Relaxed structures from a DFT study of an N vacancy near the interface of Al2O3 on Al0.25Ga0.75N(0001)

They can include metastable forms and reference structures, such as a clean host or a free molecule. Learned potentials proposed many of the starting structures, and made any amorphous part.

A periodic cell (Al71Ga56H4N74O79, charge -1), relaxed in r2SCAN:
284
Lattice="11.4785 0 0 -0.4415 11.47 0 -0.3357 -0.4538 23.5157" pbc="T T T"
N 3.477 0.9 0.016
N 5.565 3.189 0.04
N 0.781 10.133 0.025
N 2.51 4.024 0.144
N 10.949 4.82 0.137
N 7.829 5.508 0.067
N 0.34 1.713 0.198
N 8.716 2.415 0.16
N 4.685 6.307 0.224
N 6.89 8.607 0.182
N 6.518 0.17 0.325
N 1.711 7.105 0.272
N 9.998 7.858 0.292
N 3.921 9.332 0.266
N 9.093 10.94 0.321
Al 5.159 1.468 0.737
Ga 2.168 2.195 0.738
Ga 7.338 3.734 0.701
Ga 10.466 3.035 0.777
Ga 4.31 4.474 0.786
Ga 9.557 6.019 0.819
Ga 6.522 6.776 0.792
Ga 0.313 8.392 0.789
Ga 2.544 10.636 0.765
Ga 10.936 11.368 0.798
Al 8.266 0.735 0.89
Ga 1.213 5.294 0.856
Al 3.448 7.582 0.883
Ga 8.639 9.109 0.892
Al 5.635 9.842 0.88
N 11.358 -0.053 2.733
N 5.16 1.398 2.675
N 2.145 2.182 2.704
N 10.515 3.012 2.726
N 7.392 3.738 2.692
N 4.313 4.49 2.732
N 6.506 6.805 2.739
N 0.31 8.394 2.69
N 2.536 10.675 2.717
N 8.218 0.703 2.766
N 1.246 5.372 2.821
N 9.606 6.029 2.765
N 3.336 7.555 2.779
N 8.682 9.117 2.8
N 5.621 9.89 2.763
Al 3.434 0.931 3.346
Ga 5.637 3.193 3.334
Al 6.483 0.179 3.354
Ga 0.356 1.725 3.367
Ga 8.736 2.494 3.368
Ga 2.547 3.991 3.37
Ga 10.967 4.79 3.434
Ga 7.828 5.514 3.372
Ga 4.733 6.284 3.375
Al 1.555 7.183 3.44
Ga 10.028 7.837 3.371
Ga 6.926 8.586 3.418
Ga 3.827 9.346 3.396
Ga 0.774 10.161 3.383
Ga 9.144 10.908 3.391
N 6.512 0.138 5.251
N 3.428 0.839 5.258
N 0.318 1.739 5.319
N 8.823 2.488 5.324
N 5.69 3.172 5.288
N 2.617 3.869 5.297
N 7.86 5.532 5.322
N 4.879 6.247 5.307
N 9.971 7.859 5.31
N 3.774 9.251 5.338
N 0.796 10.201 5.317
N 9.157 10.849 5.34
N 11.059 4.77 5.387
N 6.975 8.555 5.364
Ga 0.423 8.266 5.677
Ga 8.281 0.683 5.923
Ga 5.182 1.398 5.907
Ga 2.117 2.137 5.949
Ga 7.446 3.729 5.924
Ga 4.363 4.461 5.893
Ga 9.667 6.042 5.918
Al 6.567 6.788 5.914
Al 8.72 9.097 5.929
Ga 5.58 9.807 5.92
Al 2.536 10.572 5.92
Ga 11.373 -0.065 5.958
Al 10.559 3.006 5.958
Ga 1.502 5.338 6.016
Ga 3.318 7.298 5.973
N 4.294 4.467 7.844
N 6.556 6.79 7.806
N 0.389 8.274 7.774
N 8.763 9.092 7.827
N 2.579 10.582 7.824
N -0.052 -0.064 7.92
N 8.293 0.699 7.885
N 5.173 1.425 7.862
N 2.077 2.198 7.935
N 10.516 2.893 7.869
N 7.46 3.688 7.881
N 9.641 5.999 7.865
N 3.463 7.599 7.928
N 5.594 9.857 7.871
N 1.275 5.179 8.014
Ga 5.651 3.214 8.444
Ga 4.783 6.272 8.425
Ga 6.976 8.602 8.438
Ga 6.515 0.172 8.496
Ga 3.407 0.889 8.509
Al 0.347 1.673 8.542
Al 8.769 2.437 8.463
Al 2.6 3.934 8.504
Ga 10.93 4.707 8.507
Ga 7.869 5.514 8.466
Ga 1.692 7.032 8.502
Ga 10.105 7.789 8.451
Al 3.867 9.354 8.469
Ga 0.813 10.047 8.479
Ga 9.204 10.875 8.492
N 4.788 6.257 10.349
N 8.793 2.449 10.353
N 5.626 3.253 10.386
N 2.681 3.953 10.417
N 7.83 5.523 10.42
N 10.084 7.751 10.425
N 6.952 8.682 10.377
N 3.869 9.403 10.376
N 9.225 10.873 10.442
N 6.476 0.188 10.466
N 3.384 0.869 10.487
N 0.318 1.669 10.498
N 10.884 4.682 10.492
N 1.704 7.016 10.494
N 0.86 10.025 10.475
Ga 7.426 3.702 10.916
Ga 1.251 5.181 10.876
Ga 5.139 1.496 11.026
Al 10.472 2.917 11.046
Al 4.404 4.543 10.995
Ga 6.52 6.849 10.958
Ga 3.508 7.581 10.962
Ga 8.768 9.09 10.977
Al 5.608 9.892 10.987
Ga 8.293 0.667 11.064
Ga 2.101 2.206 11.066
Ga 0.353 8.244 11.132
Al 2.56 10.579 11.103
Ga -0.044 -0.202 11.161
Ga 9.56 6.003 11.16
H 8.319 0.673 12.6
O 1.174 4.975 12.721
O 6.606 7.327 12.729
O 5.352 9.894 12.732
O 7.353 3.36 12.757
O 4.758 4.756 12.758
O 3.881 7.469 12.777
O 9.079 8.952 12.809
O 4.749 2.016 12.853
O 10.422 2.961 12.878
O 2.599 10.779 12.909
O 1.881 2.403 12.994
O 9.015 6.106 13.003
O 0.238 7.872 13.047
O -0.232 10.72 12.979
Al 8.166 7.643 13.546
Al 5.704 3.383 13.623
Al 8.778 2.847 13.747
Al 0.533 3.545 13.661
Al 5.327 8.278 13.69
Al 3.993 6.025 13.8
Al 0.842 6.365 13.77
Al 4.18 10.722 13.824
Al 10.582 9.191 13.93
Al 3.333 2.16 13.985
Al 1.147 11.158 14.177
O 8.691 1.281 14.627
O -0.359 5.363 14.603
O 2.408 6.168 14.653
O 5.548 0.392 14.818
O 4.146 3.537 14.844
Al 9.338 5.703 14.788
O 6.969 8.557 14.75
O 5.104 6.765 14.921
O 4.247 9.297 14.864
O 3.098 0.694 15.004
O 9.596 7.601 14.986
O 0.44 0.804 15.051
O 6.686 2.911 15.092
O 9.034 3.95 15.055
O 0.755 9.656 15.121
O 9.478 10.192 15.106
Al 10.17 0.444 15.253
Al 7.045 1.086 15.435
O 0.864 3.355 15.4
O 7.525 5.847 15.526
Al 8.006 9.542 15.836
Al 6.511 7.232 16.007
Al 7.5 4.137 16.181
Al -0.115 4.743 16.329
Al 4.508 0.756 16.355
Al 2.352 6.353 16.421
O 7.27 11.008 16.41
Al 0.556 1.929 16.547
Al 4.349 3.868 16.583
Al 4.027 9.032 16.555
O 2.51 8.104 16.733
O 10.312 1.277 16.779
O 9.746 5.697 16.822
Al 0.988 9.124 16.772
O 0.741 6.138 16.892
Al 9.646 7.477 16.901
O 6.149 1.338 17.038
O 7.985 8.171 16.979
O 3.817 2.274 17.136
O 5.929 4.423 17.23
O 5.309 7.95 17.219
O 3.267 5.119 17.287
O 10.803 8.785 17.296
O 3.947 10.663 17.296
O -0.211 3.408 17.544
O 8.488 3.704 17.665
Al 7.162 0.291 17.933
Al 9.614 2.388 17.945
O 1.508 1.322 17.982
O 1.564 9.818 18.36
O 8.483 1.117 18.646
Al 9.071 5.252 18.556
Al 3.269 2.247 18.817
O 9.713 7.136 18.865
Al 5.054 7.586 18.94
Al 10.257 9.207 18.974
Al 1.51 -0.074 19.096
Al 5.881 4.552 19.053
O 5.89 10.718 19.092
O 2.094 3.599 19.201
Al 2.917 5.226 19.247
O 8.661 10.029 19.193
Al 4.074 10.578 19.218
O -0.646 10.924 19.179
Al 0.267 3.38 19.336
O 4.638 5.923 19.296
O 3.733 8.739 19.254
O 1.682 6.571 19.363
O 3.399 0.54 19.47
O 10.556 2.068 19.481
O 4.779 3.2 19.535
O 10.64 4.857 19.474
Al 1.938 8.375 19.524
Al 9.837 0.399 19.563
O 7.519 5.122 19.574
Al -0.189 6.581 19.687
Al 7.093 9.608 19.721
O 6.477 8.018 19.803
O 0.111 8.437 19.945
O 1.571 -0.322 21.004
O 6.706 2.021 21.222
O 0.533 3.547 21.221
O 3.027 5.047 21.18
O 3.966 10.535 21.196
O 9.274 0.537 21.286
O 2.032 8.605 21.34
O 3.382 2.221 21.434
Al 5.211 2.867 21.436
O 5.77 4.694 21.429
O 10.794 6.296 21.448
O 8.93 3.782 21.481
Al 7.57 5.053 21.522
O 7.212 9.684 21.491
Al 3.168 0.39 21.555
O 7.983 6.85 21.589
O 4.794 7.565 21.594
O 9.992 9.207 21.592
Al 0.455 9.541 21.611
Al 10.585 4.479 21.746
Al 8.324 2.052 21.782
Al 2.219 3.571 21.78
Al 6.594 8.001 21.758
Al 4.443 5.823 21.876
Al 3.647 8.929 21.921
Al 9.593 7.468 21.989
Al 8.723 10.405 22.024
H -0.003 1.25 22.692
H 6.212 -0.311 22.815
H 1.366 6.642 22.766

A periodic cell (Al71Ga56H4N74O79, charge -1), relaxed in r2SCAN:
284
Lattice="11.4785 0 0 -0.4415 11.47 0 -0.3357 -0.4538 23.5157" pbc="T T T"
N 3.501 0.902 0.023
N 5.591 3.187 0.032
N 2.536 4.017 0.14
N 10.982 4.803 0.141
N 7.868 5.497 0.056
N 0.818 10.087 0.073
N 0.375 1.683 0.216
N 8.745 2.407 0.155
N 4.746 6.287 0.162
N 6.946 8.602 0.173
N 3.978 9.362 0.22
N 6.557 0.185 0.309
N 1.765 7.092 0.266
N 10.073 7.847 0.338
N 9.135 10.928 0.334
Al 5.186 1.469 0.736
Ga 7.364 3.725 0.694
Ga 2.194 2.197 0.754
Ga 10.497 3.01 0.77
Ga 4.335 4.477 0.77
Ga 9.589 6.003 0.826
Ga 6.563 6.769 0.77
Al 3.536 7.594 0.78
Al 5.692 9.853 0.847
Ga 2.581 10.633 0.766
Ga 10.979 11.336 0.832
Al 8.304 0.728 0.888
Ga 1.247 5.287 0.856
Ga 0.391 8.345 0.888
Ga 8.691 9.095 0.907
N 3.512 7.603 2.627
N 5.172 1.4 2.675
N 2.155 2.199 2.726
N 10.531 2.974 2.715
N 7.4 3.727 2.689
N 4.316 4.501 2.724
N 6.56 6.804 2.715
N 5.701 9.915 2.726
N 2.555 10.681 2.721
N 8.258 0.69 2.762
N 1.267 5.371 2.819
N 9.624 6.009 2.767
N 0.445 8.277 2.837
N 8.751 9.091 2.815
N 10.97 11.358 2.772
Al 6.516 0.198 3.345
Ga 5.632 3.203 3.33
Ga 4.791 6.294 3.337
Ga 3.909 9.396 3.33
Al 3.437 0.944 3.351
Ga 0.371 1.692 3.378
Ga 8.743 2.482 3.367
Ga 2.542 4.017 3.397
Ga 10.965 4.756 3.411
Ga 7.843 5.503 3.367
Al 1.861 7.115 3.432
Ga 10.09 7.796 3.404
Ga 6.971 8.586 3.403
Ga 0.826 10.085 3.445
Ga 9.175 10.889 3.406
N 6.517 0.194 5.242
N 3.36 0.916 5.265
N 0.295 1.68 5.333
N 8.75 2.458 5.322
N 5.599 3.215 5.285
N 2.45 4.086 5.345
N 10.831 4.636 5.342
N 7.779 5.527 5.314
N 4.831 6.303 5.283
N 9.952 7.813 5.332
N 3.878 9.46 5.269
N 6.977 8.566 5.352
N 0.819 9.992 5.382
N 9.163 10.828 5.356
Ga 3.309 7.575 5.649
Ga 8.273 0.67 5.931
Ga 5.147 1.425 5.899
Ga 7.38 3.723 5.917
Ga 4.27 4.54 5.886
Ga 9.564 5.997 5.923
Al 6.518 6.809 5.906
Al 8.714 9.079 5.937
Ga 5.63 9.876 5.91
Al 2.53 10.61 5.918
Ga 2.061 2.245 5.954
Al 10.472 2.914 5.96
Ga 1.023 5.452 6.029
Ga 0.326 8.028 5.997
Ga -0.517 11.314 5.97
N 4.244 4.49 7.833
N 6.508 6.805 7.797
N 3.368 7.609 7.756
N 8.729 9.089 7.837
N 2.545 10.602 7.822
N -0.076 -0.063 7.93
N 8.265 0.691 7.894
N 5.14 1.439 7.854
N 2.037 2.219 7.935
N 10.469 2.882 7.876
N 7.416 3.688 7.877
N 9.585 5.996 7.877
N 5.564 9.865 7.862
N 1.208 5.19 8.024
N 0.31 8.311 7.95
Ga 5.601 3.234 8.431
Ga 4.703 6.317 8.36
Ga 6.938 8.611 8.437
Al 3.821 9.343 8.42
Ga 6.477 0.18 8.497
Ga 3.375 0.909 8.5
Al 0.312 1.677 8.544
Al 8.723 2.433 8.47
Al 2.549 3.959 8.485
Ga 10.867 4.699 8.531
Ga 7.806 5.516 8.468
Ga 1.656 7.038 8.505
Ga 10.026 7.778 8.522
Ga 0.789 10.082 8.533
Ga 9.178 10.873 8.503
N 4.739 6.281 10.304
N 3.832 9.397 10.341
N 8.756 2.452 10.36
N 5.588 3.265 10.376
N 2.645 3.965 10.405
N 7.785 5.53 10.424
N 6.917 8.692 10.376
N 6.438 0.196 10.462
N 3.354 0.879 10.481
N 0.287 1.674 10.502
N 10.842 4.684 10.507
N 1.677 7.021 10.498
N 10.033 7.747 10.474
N 0.834 10.042 10.512
N 9.195 10.876 10.456
Ga 7.387 3.707 10.914
Ga 1.216 5.187 10.873
Ga 6.472 6.861 10.944
Ga 5.106 1.509 11.021
Al 4.369 4.564 10.971
Ga 3.473 7.59 10.967
Ga 8.724 9.1 11.003
Al 5.567 9.897 10.971
Ga 8.254 0.67 11.069
Ga 2.073 2.218 11.06
Al 10.439 2.916 11.053
Ga 0.322 8.249 11.135
Al 2.54 10.587 11.101
Ga -0.075 -0.192 11.184
Ga 9.514 5.998 11.182
H 8.268 0.669 12.605
O 4.74 4.766 12.738
O 1.155 4.981 12.718
O 6.579 7.335 12.721
O 5.315 9.898 12.719
O 7.336 3.369 12.757
O 3.862 7.472 12.776
O 9.046 8.959 12.831
O 4.735 2.021 12.854
O 10.404 2.962 12.884
O 2.582 10.781 12.906
O 1.869 2.412 12.992
O 8.985 6.103 13.022
O -0.262 10.723 12.998
O 0.22 7.875 13.052
Al 8.136 7.639 13.55
Al 5.691 3.392 13.619
Al 0.52 3.549 13.66
Al 5.306 8.287 13.687
Al 8.761 2.856 13.752
Al 3.982 6.025 13.797
Al 0.831 6.37 13.771
Al 4.161 10.736 13.828
Al 10.56 9.183 13.942
Al 3.321 2.171 13.985
Al 1.137 11.152 14.176
O 8.691 1.285 14.626
O -0.367 5.366 14.607
O 2.398 6.17 14.653
O 5.553 0.393 14.817
O 4.142 3.554 14.839
Al 9.332 5.71 14.802
O 6.956 8.556 14.755
O 5.092 6.767 14.92
O 4.237 9.305 14.866
O 3.108 0.693 14.996
O 9.596 7.608 14.993
O 0.444 0.806 15.054
O 6.68 2.916 15.091
O 9.027 3.955 15.061
O 0.761 9.656 15.126
O 9.476 10.193 15.12
Al 10.172 0.446 15.251
Al 7.047 1.088 15.435
O 0.862 3.357 15.396
O 7.519 5.851 15.533
Al 8.002 9.541 15.839
Al 6.502 7.232 16.009
Al 7.5 4.138 16.188
Al -0.112 4.742 16.328
Al 4.517 0.758 16.352
Al 2.357 6.354 16.422
O 7.27 11.011 16.41
Al 0.558 1.928 16.548
Al 4.362 3.875 16.584
Al 4.03 9.033 16.557
O 2.516 8.103 16.739
O 10.314 1.276 16.779
O 9.748 5.702 16.821
Al 0.997 9.127 16.776
O 0.749 6.128 16.901
Al 9.649 7.485 16.91
O 6.156 1.342 17.04
O 7.985 8.174 16.983
O 3.825 2.278 17.126
O 5.939 4.425 17.243
O 5.31 7.949 17.224
O 3.286 5.129 17.29
O 10.816 8.786 17.301
O 3.958 10.666 17.297
O -0.206 3.407 17.543
O 8.497 3.704 17.668
Al 7.172 0.295 17.933
Al 9.621 2.387 17.949
O 1.515 1.321 17.979
O 1.58 9.816 18.365
Al 9.091 5.253 18.554
O 8.495 1.112 18.654
Al 3.279 2.246 18.809
O 9.734 7.136 18.866
Al 5.078 7.59 18.95
Al 10.284 9.206 18.982
Al 1.53 -0.074 19.102
Al 5.903 4.547 19.072
O 5.909 10.712 19.088
O 2.108 3.599 19.188
Al 2.931 5.225 19.239
O 8.69 10.028 19.198
Al 4.09 10.586 19.215
O -0.622 10.924 19.189
Al 0.283 3.376 19.332
O 4.658 5.925 19.316
O 3.754 8.743 19.266
O 1.702 6.571 19.362
O 3.4 0.54 19.462
O 10.569 2.067 19.48
O 4.795 3.188 19.53
O 10.66 4.858 19.473
Al 1.955 8.375 19.525
Al 9.857 0.395 19.565
O 7.549 5.13 19.573
Al -0.17 6.579 19.689
Al 7.12 9.61 19.719
O 6.517 8.014 19.796
O 0.132 8.431 19.955
O 1.59 -0.335 21.026
O 6.733 2.003 21.216
O 0.559 3.538 21.216
O 3.052 5.036 21.166
O 3.994 10.557 21.178
O 9.305 0.529 21.292
O 2.064 8.603 21.341
O 3.405 2.214 21.433
Al 5.238 2.851 21.43
O 5.816 4.676 21.392
O 8.962 3.771 21.475
Al 7.614 5.049 21.516
O 10.833 6.285 21.458
O 7.248 9.684 21.488
Al 3.183 0.391 21.565
O 8.041 6.849 21.602
O 4.838 7.569 21.578
O 10.032 9.199 21.62
Al 0.487 9.522 21.64
Al 8.351 2.043 21.777
Al 2.244 3.566 21.777
Al 10.615 4.468 21.75
Al 4.489 5.814 21.816
Al 6.645 7.997 21.753
Al 3.691 8.944 21.882
Al 9.651 7.46 22.029
Al 8.759 10.399 22.034
H 0.039 1.2 22.71
H 6.249 -0.273 22.799
H 1.354 6.642 22.764

A periodic cell (Al71Ga56H4N74O79, net moment 1 μB), relaxed in r2SCAN:
284
Lattice="11.4785 0 0 -0.4415 11.47 0 -0.3357 -0.4538 23.5157" pbc="T T T"
N 3.485 0.892 0.017
N 5.573 3.182 0.042
N 0.792 10.109 0.05
N 2.52 4.011 0.135
N 10.95 4.808 0.126
N 7.837 5.501 0.069
N 0.348 1.697 0.197
N 8.72 2.406 0.156
N 4.7 6.298 0.215
N 6.907 8.599 0.186
N 6.528 0.166 0.321
N 1.723 7.093 0.285
N 10.022 7.851 0.317
N 3.936 9.329 0.262
N 9.103 10.931 0.327
Al 5.168 1.462 0.73
Ga 2.175 2.184 0.726
Ga 7.344 3.725 0.691
Ga 10.47 3.02 0.759
Ga 4.319 4.466 0.772
Ga 1.216 5.269 0.822
Ga 9.563 6.008 0.813
Ga 6.533 6.768 0.783
Ga 0.333 8.374 0.823
Ga 2.556 10.63 0.759
Ga 10.945 11.354 0.8
Al 8.274 0.728 0.884
Al 3.473 7.578 0.857
Ga 8.653 9.102 0.895
Al 5.652 9.839 0.867
N 5.165 1.393 2.673
N 2.148 2.173 2.7
N 10.516 2.992 2.714
N 7.396 3.731 2.689
N 4.315 4.487 2.727
N 6.515 6.801 2.737
N 2.543 10.67 2.72
N 10.932 11.392 2.741
N 8.228 0.693 2.763
N 1.244 5.338 2.799
N 9.609 6.02 2.766
N 3.371 7.556 2.76
N 0.357 8.344 2.76
N 8.704 9.103 2.81
N 5.64 9.89 2.755
Al 6.492 0.181 3.345
Al 3.439 0.931 3.339
Ga 5.64 3.189 3.324
Ga 0.36 1.711 3.358
Ga 8.735 2.484 3.359
Ga 2.554 3.975 3.353
Ga 10.954 4.765 3.405
Ga 7.829 5.505 3.363
Ga 4.75 6.274 3.359
Al 1.633 7.105 3.354
Ga 10.042 7.819 3.377
Ga 6.938 8.581 3.409
Ga 3.85 9.361 3.368
Ga 0.792 10.145 3.39
Ga 9.152 10.901 3.391
N 6.512 0.152 5.245
N 3.417 0.865 5.254
N 0.315 1.733 5.314
N 8.807 2.485 5.318
N 5.669 3.19 5.281
N 2.585 3.916 5.293
N 7.835 5.538 5.316
N 4.829 6.278 5.305
N 10.005 7.848 5.322
N 3.792 9.304 5.316
N 0.807 10.173 5.33
N 9.162 10.844 5.342
N 11.008 4.75 5.363
N 6.981 8.556 5.358
Ga 0.372 8.32 5.831
Ga 8.28 0.682 5.924
Ga 5.179 1.412 5.905
Ga 2.107 2.158 5.949
Ga 7.431 3.73 5.921
Ga 4.344 4.478 5.891
Ga 9.634 6.033 5.923
Al 6.547 6.797 5.912
Ga 3.357 7.437 5.927
Al 8.723 9.094 5.932
Ga 5.604 9.832 5.918
Al 2.542 10.603 5.924
Ga 11.372 -0.066 5.963
Al 10.535 2.985 5.954
Ga 1.37 5.294 5.975
N 4.281 4.479 7.834
N 6.54 6.798 7.799
N 0.364 8.297 7.828
N 8.755 9.095 7.826
N 2.57 10.595 7.823
N -0.058 -0.055 7.92
N 8.287 0.702 7.884
N 5.165 1.435 7.856
N 2.066 2.213 7.928
N 10.507 2.901 7.862
N 7.449 3.693 7.875
N 9.626 6.006 7.864
N 3.433 7.606 7.879
N 5.584 9.863 7.864
N 1.264 5.208 7.959
Ga 5.64 3.223 8.443
Ga 4.766 6.283 8.416
Ga 6.966 8.609 8.441
Ga 6.506 0.181 8.5
Ga 3.401 0.907 8.513
Al 0.337 1.682 8.546
Al 8.758 2.442 8.464
Al 2.588 3.952 8.49
Ga 10.916 4.714 8.507
Ga 7.85 5.518 8.469
Ga 1.679 7.044 8.511
Ga 10.073 7.79 8.484
Al 3.856 9.365 8.466
Ga 0.809 10.078 8.513
Ga 9.196 10.88 8.5
N 4.774 6.27 10.335
N 8.785 2.458 10.35
N 5.613 3.262 10.38
N 2.664 3.968 10.4
N 7.819 5.53 10.418
N 10.071 7.756 10.439
N 6.943 8.69 10.375
N 3.859 9.405 10.366
N 9.217 10.878 10.446
N 6.466 0.196 10.464
N 3.374 0.88 10.484
N 0.309 1.676 10.496
N 10.88 4.69 10.482
N 1.695 7.024 10.486
N 0.853 10.035 10.488
Ga 7.415 3.708 10.919
Ga 1.242 5.191 10.888
Ga 5.13 1.505 11.03
Al 10.465 2.924 11.048
Al 4.393 4.554 10.99
Ga 6.509 6.857 10.959
Ga 3.499 7.589 10.973
Ga 8.754 9.099 10.993
Al 5.599 9.899 10.989
Ga 8.284 0.676 11.067
Ga 2.091 2.219 11.069
Ga 0.343 8.252 11.143
Al 2.555 10.589 11.108
Ga -0.055 -0.192 11.177
Ga 9.548 6.006 11.169
H 8.313 0.678 12.602
O 4.753 4.762 12.749
O 1.172 4.986 12.722
O 6.602 7.334 12.726
O 5.341 9.898 12.729
O 7.347 3.362 12.754
O 3.876 7.47 12.778
O 9.073 8.953 12.817
O 4.741 2.022 12.851
O 10.415 2.971 12.875
O 2.594 10.779 12.907
O 1.876 2.418 12.991
O 9.011 6.105 13.004
O 0.237 7.873 13.046
O -0.238 10.722 12.984
Al 5.699 3.387 13.626
Al 8.161 7.642 13.553
Al 0.523 3.559 13.67
Al 5.324 8.283 13.695
Al 8.771 2.848 13.75
Al 3.992 6.025 13.804
Al 0.842 6.371 13.781
Al 4.173 10.729 13.83
Al 10.578 9.189 13.944
Al 3.325 2.167 13.987
Al 1.145 11.156 14.184
O 8.693 1.279 14.625
O -0.358 5.352 14.599
O 2.409 6.169 14.657
O 5.55 0.395 14.817
O 4.145 3.546 14.84
Al 9.339 5.701 14.793
O 6.969 8.557 14.753
O 5.105 6.767 14.92
O 4.245 9.3 14.866
O 3.102 0.692 14.997
O 9.604 7.598 14.986
O 0.442 0.802 15.057
O 6.688 2.912 15.089
O 9.034 3.949 15.057
O 0.754 9.651 15.121
O 9.478 10.191 15.114
Al 10.171 0.444 15.259
Al 7.048 1.086 15.438
O 0.867 3.355 15.404
O 7.528 5.848 15.522
Al 8.005 9.543 15.842
Al 6.513 7.231 16.01
Al 7.502 4.137 16.182
Al -0.112 4.742 16.333
Al 4.513 0.756 16.355
Al 2.356 6.355 16.425
O 7.271 11.011 16.414
Al 0.557 1.929 16.553
Al 4.35 3.87 16.583
Al 4.031 9.032 16.557
O 2.515 8.104 16.737
O 10.314 1.28 16.783
O 9.749 5.693 16.822
Al 0.992 9.12 16.774
O 0.74 6.144 16.885
Al 9.651 7.475 16.904
O 6.151 1.341 17.04
O 7.989 8.169 16.98
O 3.817 2.274 17.129
O 5.931 4.427 17.227
O 5.312 7.948 17.222
O 3.268 5.119 17.293
O 10.808 8.783 17.299
O 3.951 10.664 17.298
O -0.207 3.411 17.552
O 8.488 3.705 17.669
Al 7.162 0.293 17.936
O 1.515 1.326 17.991
Al 9.612 2.387 17.951
O 1.569 9.814 18.364
Al 9.076 5.251 18.558
O 8.485 1.113 18.654
Al 3.263 2.239 18.808
O 9.722 7.126 18.867
Al 5.062 7.583 18.942
Al 5.885 4.548 19.049
Al 10.268 9.208 18.973
Al 1.516 -0.079 19.101
O 5.896 10.712 19.093
O 2.1 3.596 19.211
Al 2.921 5.224 19.246
O 8.673 10.024 19.207
Al 4.08 10.575 19.216
O -0.638 10.924 19.181
Al 0.273 3.37 19.338
O 4.644 5.921 19.306
O 3.739 8.735 19.265
O 1.683 6.567 19.363
O 3.399 0.534 19.475
O 10.556 2.065 19.485
O 4.783 3.195 19.531
O 10.64 4.849 19.496
Al 1.942 8.371 19.526
Al 9.842 0.395 19.565
O 7.522 5.124 19.576
Al -0.185 6.579 19.693
Al 7.1 9.605 19.723
O 6.487 8.012 19.807
O 0.115 8.436 19.952
O 1.576 -0.335 21.016
O 6.707 2.002 21.223
O 0.538 3.532 21.225
O 3.031 5.044 21.181
O 3.976 10.533 21.198
O 9.284 0.531 21.292
O 2.039 8.593 21.348
O 3.394 2.212 21.437
Al 5.216 2.857 21.419
O 5.78 4.682 21.43
Al 3.175 0.383 21.549
O 8.929 3.773 21.479
Al 7.578 5.048 21.514
O 10.81 6.294 21.46
O 7.22 9.679 21.495
O 8.002 6.844 21.602
O 4.808 7.56 21.601
O 10.006 9.2 21.614
Al 0.462 9.527 21.618
Al 10.586 4.472 21.72
Al 8.327 2.042 21.773
Al 2.228 3.562 21.764
Al 6.609 7.995 21.755
Al 4.455 5.816 21.86
Al 3.659 8.924 21.91
Al 9.612 7.463 22.005
Al 8.733 10.399 22.025
H 0.005 1.227 22.691
H 6.221 -0.311 22.81
H 1.362 6.648 22.779
